Computed values

Task: estimate the r2SCAN result for RbBa3Ca12Nb16O48 [Pmmm].
Answer: absolute reflectance anisotropy between polarizations at 633 nm 1 points and a* − b* 46